Simulation summary

formula  space group  case  method  remark  A(¹¹⁹Sn) principal value (smallest in magnitude) [MHz]  intermediate-magnitude principal component of the tin-119 hyperfine interaction [MHz]  principal ¹¹⁹Sn hyperfine coupling constant of largest magnitude [MHz]
tetragonal rutile tin dioxide  -  O-site vacancy (VO), charge +1, spin 1/2, about C2v symmetry, nucleus: Sn with 5 O at 2.01 to 2.06 Å, with the most spin, mean of 2 alike  HSE06  the isotropic part lacks core polarization  -2600  -2603  -2814
alpha-quartz silica  P3₂21  H–Sn defect pair (Hᵢ–Sn_Si), charge 0, spin 1/2, about C1 symmetry, nucleus: Sn with 3 O at 1.94 to 2.01 Å, part of the defect and with the most spin  HSE06  the isotropic part lacks core polarization  -14358  -14365  -15183